Crystal & Case & Theory & Remark & Lattice strain along a if the cell were freed [%] & Lattice strain along b if the cell were freed [%] & Lattice strain along c if the cell were freed [%] & Linear lattice strain per dopant density [Å³] & Calculated change in the band gap from the dopants' lattice strain alone [eV] \\
\hline
MgZnO$_{2}$ (Pmc21) with H replacing 6.25% of the O atoms, i.e. 2.6×10²¹ H atoms per cm³ & ordered alloy, periodic array of neutral dopants, site beside 2 Mg and 2 Zn, at the undoped r2SCAN lattice, site symmetry m & DFT-r2SCAN & not checked against measurements; another form is close in energy, and other methods may prefer it & 0.422 & 0.390 & 0.407 & 1.53 & -0.038 \\